First-principles data

Compound; Symmetry; Method; DOS within ~0.2 eV of EF [states/eV per atom]
Ta2Nb3C5; R-3m; rev-vdW-DF2; 0.373